MgYNO (space group Pca2_1, No. 29), on the lattice of MgLaNO by DFT (r2SCAN) (remark: doubtful) -> direction-averaged hole mass mh (harmonic mean) 0.852 mₑ
alpha-oxygen (O), at 4.5 GPa by HSE06+D3 (remark: doubtful) -> direction-averaged hole mass mh (harmonic mean) 3.234 mₑ